Calculated properties

| Formula | System | Method | Remark | Net spin on the atom (in its Voronoi cell) [electrons] |
|---|---|---|---|---|
| silicon | Y_Si center, charge 0, spin 1/2, about C1 symmetry, nucleus: Si with 4 Si at 2.36 to 2.37 Å, 3.07 Å from the atom with the most spin, mean of 2 alike | DD-PBE0 on HSE06 geometries | sensitive to the k-mesh | 0.023 |